First-principles data

crystal	system	method	remark	C_Q(¹¹⁵In) [MHz]
amorphous InGaZnO4 with a low mass density of 5.53 g cm⁻³	In atom (bonded to 6 O at 2.04 to 2.59 Å), melt-quench model no. 4, without defects	HSE06 on r2SCAN geometries	such values missed their lab check, which had only other elements; a learned potential made the glass	-417